Task: estimate the DFT-PBEsol result for a (100) slab of ThCr2Si2-type ErFe2Ge2 (5.9 Å thick) (remark: doubtful).
Answer: net spin moment 0.6 Bohr magnetons per atom

Task: estimate the DFT-PBEsol result for Ag2SbS3 (space group Imm2).
Answer: volume per atom 23 Å³/atom

Q: What does MACE-MPA-0 (machine-learned potential) give for orthorhombic MgHg3SeTe3 (space group Pmm2)?
A: The G_H is 14.10 GPa, the Young's modulus (Voigt–Reuss–Hill average) is 37.35 GPa, the highest Γ-point phonon frequency of the simulation cell is 228.0 cm⁻¹, the Hill-averaged Poisson ratio is 0.325, the longitudinal wave speed c_L in a polycrystal is 2.890 km s⁻¹ and the S-wave velocity of the polycrystalline material is 1.472 km s⁻¹.

Q: What does TM give for a (10-10) slab of trigonal MgIr2Sn2 (space group P-3m1) (11.6 Å thick)?
A: The near-Fermi-level density of states (DOS, window half-width ≈ 0.2 eV) is 0.480 states/eV per atom.

Task: estimate the DFT-PBEsol result for La2Ir5Ni5 (space group Pmmm).
Answer: ΔE_f -0.4 eV atom⁻¹

Task: estimate the r2SCAN+rVV10 result for V10Co (space group C2/m).
Answer: volume per atom 13 Å³/atom

Task: estimate the rev-vdW-DF2 result for Sn substituting for Ta in Zr2TaRh (space group P4/mmm) (1 in 8).
Answer: near-Fermi-level density of states (DOS, window half-width ≈ 0.4 eV) 0.916 states/eV per atom

Q: What does DFT-r2SCAN give for a neutral Tl vacancy in tetragonal RbTlClBr (space group P4/mmm) (calculated in a cell of 32 atoms)?
A: The mean outward NN displacement Δr around the defect is 0.307 Å and the displacement d_max of the most displaced host atom is 0.406 Å.

Task: estimate the DFT-HSE06 result for substitutional Ca on the Mg site in hexagonal Mg2Ga (space group P6_3/mmc) (sublattice concentration 1/36).
Answer: near-Fermi-level density of states (DOS, window half-width ≈ 0.4 eV) 0.339 states/eV per atom

Task: estimate the r2SCAN+SOC result for a neutral Al interstitial in BaPt4Al6 (space group P-6m2) (33-atom cell).
Answer: near-Fermi-level density of states (DOS, window half-width ≈ 0.4 eV) 0.318 states/eV per atom

Q: What does MS1 give for a (010) slab of monoclinic TlHfS2Cl (space group P2_1/m) (12.8 Å thick)?
A: The ionisation energy is 5.8 eV.

Task: estimate the SCAN result for a (001) slab of arsenopyrite-type IrN2 (9.3 Å thick) (remark: doubtful: it includes the strain energy of another functional's geometry).
Answer: specific surface energy 0.5 J/m²